Computed values

hexagonal GeO$_{2}$, hydrogen-vacancy pair (H$_\text{i}$–v$_\text{O}$), charge +1, C1 symmetry, local vibrational mode: the 3rd highest of 4, a bend or wag of H across its bond to O, in a phonon gap
functional: HSE06 at r2SCAN's lattice
remark: its lab check passed, but had no case like this
harmonic wavenumber: 724 cm-1

NbN (space group Fm$\bar{3}$m), in uniaxial strain normal to (100), lateral lattice held
functional: RPBE
remark: in r2SCAN the structure is unstable, or nearly so, even before it's strained
true stress at 1.2% tensile strain: 6.89 GPa
true stress at 3% tensile strain: 14.9 GPa
true stress at 6% tensile strain: 23.7 GPa
true stress at 9% tensile strain: 28.0 GPa
true stress at 12% tensile strain: 29.9 GPa
true stress at 13.5% tensile strain: 30.1 GPa

the reaction H2O* → OH* + H* on Rh(211) precovered with 1.7 (MeCp) per nm², 1.78 nm² cell
functional: harmonic transition-state theory on rev-vdW-DF2
remark: this method missed its lab check on clean surfaces' barriers; the layer rearranges into a lower form than its reference; the layer has a lower arrangement that the search missed; counts from the reactant's rearranged layer
log10(k$_{f}$/s⁻¹) at 200 °C: 7.6
log10(k$_{f}$/s⁻¹) at 300 °C: 8.5
log10(k$_{f}$/s⁻¹) at 400 °C: 9.1

amorphous indium gallium zinc oxide with an atomic ratio of In:Ga:Zn = 2:3:1, O atom (bonded to 1 In and 2 Ga at 1.81 to 2.20 Å), defect-free, quenched sample 4
functional: HSE06 on r2SCAN geometries
remark: such values missed their lab check; a learned potential made the glass
NQCC C_Q for ¹⁷O: 5.67 MHz

InGaZnO$_{4}$ (space group P2/m), nitrogen-nitrogen pair (NO–NO), Ga and Zn ordered in rows, charge +2, spin 1, on the O site with 2 Ga and 2 Zn at a mean 1.99 Å and the O site with 3 In and 1 Zn at a mean 2.12 Å, about C1 symmetry, nucleus: O with 2 Ga at 1.90 to 1.96 Å and 2 Zn at 2.02 to 2.10 Å, 3.64 Å from the atom with the most spin
functional: HSE06 hybrid DFT
remark: the ground state is unsure
isotropic part of the ¹⁷O hyperfine tensor: -6.35 MHz
¹⁷O anisotropic HFCC A$_{aniso}$ (A∥ = A$_{iso}$ + 2A_aniso): -1.42 MHz
eQV_zz/h at the ¹⁷O nucleus: 3.52 MHz
asymmetry parameter η: 0.83
site spin magnetisation (Voronoi-cell integration): 0.015 electrons
local s-channel spin population (PAW-sphere projection): 0.001 electrons

SiHI2 adsorbed on Si-terminated C54-TiSi2(111) precovered with 3.9 (Cp) per nm², 1.82 nm² cell
functional: rev-vdW-DF2
remark: the layer rearranges into a higher form than its reference, and a lower one may exist; an adsorbed state may be short-lived; the layer has a lower arrangement that the search missed
q$_{Bader}$(ads): -0.25 e
ΔWF on adsorption: 0.19 eV
highest-frequency harmonic mode of the adsorbate: 2099 cm-1

transition state of the gas-phase silylation Ni(dmap)2 + Si2H6 → Ni(SiH3)(dmap) + SiH3OCH(CH2N(CH3)2)(CH3), triplet path; dmap: 1-dimethylamino-2-propoxide
functional: ωB97X-D3(BJ)
length of the forming Si–O bond: 1.78 angstrom
MBO(Si···O) for the bond being formed: 0.72

Al(CH3CH(CH2)CH3)2 adsorbed on Al-terminated NiAl(100)
functional: r2SCAN+rVV10//rev-vdW-DF2
remark: the same calculation in rev-vdW-DF2 missed its lab check; some starts fell apart, so it may be short-lived
formation energy referenced to solid Al and gas-phase CH$_{4}$ and H$_{2}$: 4.12 eV

Re (space group P6$_{3}$/mmc), sodium diffusion by exchange with a vacancy, on Re's site, paired with a vacancy of Re
functional: RPBE on r2SCAN geometries
remark: not checked against measurements
E$_{m}$ in the (001) plane: 1.54 eV
upper bound on the barrier to 3D long-range migration, E$_{m}$: 1.71 eV
E$_{saddle}$,max (solute hops) − E$_{min}$ (solute–vacancy pair): 0.30 eV
binding energy of the solute–vacancy pair (positive values mean binding): 0.49 eV

slab of Pca2_1 Hf$_{0.5}$Zr$_{0.5}$O$_{2}$(001) in contact on both sides with the Si face of short-circuited CoSi$_{2}$(001) electrodes, 8 cation planes thick, ordered alloy, fluorite-type CoSi2 strained to fit the film, abrupt single-domain model, polarization counted from cubic fluorite, with 1/2 O removed and 1/2 N added for each outermost cation at its top interface, polarized toward the top interface
functional: r2SCAN+rVV10
remark: not checked against measurements; the electrode is strained by up to 5.1%
out-of-plane polarization at the film center normalized to the bulk value: 107 %

GaSb-I, Na$_\text{i}$ diffusion, path: the lowest for long-range travel, charge +1
functional: HSE06 hybrid DFT
remark: not checked against measurements
minimum eigenvalue of ΔP$_{ij}$ = P$_{ij}$(saddle) − ⟨P$_{ij}$(ground state)⟩, averaged over orientations, P being the elastic dipole tensor (positive for expansion): -2.1 eV
intermediate principal value of the saddle-point elastic dipole tensor relative to the orientation-averaged ground state (positive = expansive): 4.2 eV
largest eigenvalue of ΔP$_{ij}$ = P$_{ij}$(saddle) − ⟨P$_{ij}$(ground state)⟩ averaged over orientations (positive for lattice expansion): 4.2 eV

added Zn atom in a-GeO$_{2}$, charge +1, Fermi level at mid-gap, mean over cells' lowest sites
functional: r2SCAN meta-GGA
remark: not checked against measurements; a learned potential made the glass; charge or spin leaves the guest in some cells
solution energy referenced to bulk Zn: 0.03 eV
E$_{sol}$ vs. isolated Zn atom: -1.44 eV